When a surface Ge atom (bonded to 3 Ge, and to N of the adsorbate; 0.4 Å below the adsorbate-free surface's top heavy atom) beside the adsorbed product of the step SiH(NMe2)3 → SiH(NMe2)2* + NMe2* on pristine p(2×2)-reconstructed Ge(100) with buckled dimers (coverage 0.78 per nm²) is calculated with r²SCAN on r²SCAN+rVV10 geometries (remark: the product may have lower forms), the ground-state QTAIM charge of Ge is 0.51 e and the q_Bader(Ge) with the core hole (hole charge included) is 0.29 e.